pseudomorphic Al0.25Ga0.75N on GaN(0001), Ga atom (bonded to 3 N at 1.95 to 2.00 Å; 1.9 Å from the defect's centre; 6.3 Å into the GaN from the interface at the Ga face (0001) of GaN) at an N vacancy (charge 0; spin moment 1 μB; 6.2 Å into the GaN from the interface at the N face (000-1) of GaN) in a stack by r2SCAN ΔSCF on HSE06 geometries (remark: atoms' shifts narrowly missed their lab check; one small model of the interface; the alloy is an ordered stand-in; the mean of any spin-split line; includes a move of the unpaired electrons, which photoemission may not show) → Ga 2p CLS vs. the same atom with the defect absent -0.26 eV
amorphous oxide of Ga and Zn in the atomic ratio 2:1, Ga atom (with a share of the trapped electrons; neighbours O at 1.79, 1.97 and 1.99 Å; nearest metal Ga at 2.44 Å; 1.23 Å from the defect) at an O vacancy (charge 0; the missing O was bonded to 2 Ga and 1 Zn; nearest metals Ga at 1.2 Å, Ga at 1.5 Å, Zn at 2.7 Å, Ga at 3.5 Å and Zn at 3.6 Å) by r2SCAN ΔSCF (remark: not checked against measurements; a learned potential made the glass; includes a lasting rearrangement of the glass) → Ga 2p binding energy relative to the average for gallium in the defect-free film -0.28 eV
a-In–Ga–Zn–O with cation ratio In:Ga:Zn = 1:4:1, Ga atom (neighbours O at 1.80, 1.83 and 1.93 Å; H at 1.62 Å; nearest metal Ga at 3.08 Å; 1.62 Å from the defect) at an O vacancy holding one H (charge +1; as H on metal; the missing O was bonded to 1 In, 2 Ga and 1 Zn; nearest metals Ga at 1.8 Å, Zn at 2.1 Å, Ga at 2.3 Å, In at 2.4 Å and Ga at 3.5 Å) by HSE06 ΔSCF on r2SCAN geometries (remark: not checked against measurements; a learned potential made the glass; without the cell's charged background, about 0.2 eV higher per unit of positive charge) → Ga 2p binding energy relative to the average for gallium in the defect-free film 0.24 eV
hexagonal GaN, H$_{\mathrm{i}}$-In$_{\mathrm{Ga}}$ pair, charge -1, atom: Ga with 1 H at 1.84 Å and 4 N at 1.95 to 2.01 Å, 1.8 Å from the defect by PBEsol ΔSCF on r2SCAN geometries (remark: such values missed their lab check, which had only other elements) → E$_B$(Ga 2p) − E$_B$(Ga 2p, perfect crystal) -0.73 eV
a-In–Ga–Zn–O with cation ratio In:Ga:Zn = 1:2:1, nearest metal to an H on metal at an O vacancy holding one H (charge +1) by r2SCAN ΔSCF (remark: not checked against measurements; a learned potential made the glass; without the cell's charged background, about 0.2 eV higher per unit of positive charge; some sites include a lasting rearrangement of the glass) → Ga 2p core-level shift (CLS) averaged over 18 Ga sites and referenced to the mean Ga binding energy in the defect-free film 0.07 eV, lowest Ga 2p chemical shift from the mean gallium binding energy in the defect-free film (18 sites where the atom is gallium) -0.33 eV, highest Ga 2p core-level shift among 18 Ga sites, relative to the mean Ga 2p binding energy of the defect-free film 0.38 eV, ΔE$_B$(Ga 2p) averaged over the 15 sites with a first coordination shell of 3 O and 1 H, measured from the mean Ga value in the film without defects 0.08 eV, ΔE$_B$(Ga 2p) averaged over the 3 sites with a first coordination shell of 4 O and 1 H, measured from the mean Ga value in the film without defects 0.01 eV, Zn 2p core-level shift (CLS) averaged over 4 Zn sites and referenced to the mean Zn binding energy in the defect-free film 0.18 eV
rutile GeO$_2$ (#136), Ga$_{\mathrm{Ge}}$-As$_{\mathrm{Ge}}$ pair, charge 0, atom: Ga with 6 O at 1.92 to 1.97 Å, part of the defect by PBEsol ΔSCF on r2SCAN geometries (remark: such values missed their lab check, which had only other elements) → Ga 2p core-level shift with respect to Ga_Ge in the -1 charge state 0.45 eV
amorphous Ga-Zn oxide (Ga:Zn = 5:1), Ga atom (with a share of the trapped electrons; neighbours O at 1.87, 1.99 and 2.01 Å; nearest metal Ga at 2.53 Å; 1.18 Å from the defect) at an O vacancy with one H 2.0 Å away (charge -1; as H on metal; the missing O was bonded to 3 Ga; the metals nearest to the vacant site are Ga at 1.2 Å, Ga at 1.5 Å, Ga at 2.9 Å, Ga at 3.3 Å and Ga at 3.5 Å) by HSE06 ΔSCF on r2SCAN geometries (remark: not checked against measurements; a learned potential made the glass; metals trap two of the electrons; includes a lasting rearrangement of the glass; without the cell's charged background, about 0.2 eV higher per unit of positive charge) → Ga 2p binding energy relative to the average for gallium in the defect-free film -0.31 eV
zinc-blende GaAs, C$_{\mathrm{As}}$-As$_{\mathrm{Ga}}$ pair, charge +1, atom: Ga with 1 C at 2.12 Å and 3 As at 2.50 to 2.52 Å, 2.1 Å from the defect by HSE06 ΔSCF on r2SCAN geometries (remark: such values missed their lab check, which had only other elements; one k-point can split like atoms by about 0.3 eV) → E$_B$(Ga 2p) − E$_B$(Ga 2p, perfect crystal) 0.27 eV